First-principles data

Crystal  Symmetry  Case  Theory  Lowest optical phonon frequency at Γ (imaginary shown as negative) [cm^-1]
GaAl2P3  P3m1  -0.8% uniaxial strain along [0001]  r2SCAN meta-GGA  85.68
ordered Ba1.5Sr0.5NiPO6  P-4m2  -  CHGNet 0.3.0 (machine-learned potential)  62.21
CdHgSTe  P3m1  +1.5% biaxial strain in the (11-20) plane, other dimensions held  PET-MAD-S 1.6 (machine-learned potential)  29.53
CsRhS2  R3m  -  optB88-vdW  73.58